{"compound": "amorphous In-Ga-Zn oxide (In:Ga:Zn = 3:1:2)", "system": "In atom (bonded to 6 O at 2.11 to 2.33 Å), defect-free, quenched sample 7", "method": "LAK on r2SCAN geometries", "remark": "such values missed their lab check, which had only other elements; a learned potential made the glass", "C_Q(¹¹⁵In) [MHz]": -65}
{"compound": "a-InGaZnO4 cooled at a rate of 270 × 10¹² K/s", "system": "In atom (bonded to 5 O at 2.07 to 2.38 Å), quenched structure 7, no defects", "method": "DFT-r2SCAN", "remark": "such values missed their lab check, which had only other elements; a learned potential made the glass", "C_Q(¹¹⁵In) [MHz]": 382, "quadrupolar asymmetry": 0.67}